We ran transition-state theory on rev-vdW-DF2//r²SCAN+rVV10 on the reaction [C2F3O2]* + MoO2Cl2 → Cl* + [C2F3O2]MoO2Cl at a full inhibitor layer of CF3COOH (bound by CF3COOH + OH* → C2O2F3* + H2O; 3.4 per nm²), less one molecule per cell, on amorphous SiO2 with 4.1 OH per nm² (1.45 nm² cell, gas at 10 Pa) (remark: not checked against measurements; an unconfirmed saddle; one patch of a glass that a learned potential made; the slab has a lower form; with estimated vibrations) and found that its log10 k_fwd (k_fwd in s⁻¹, adsorbed reactant) at 400 °C is 1.0.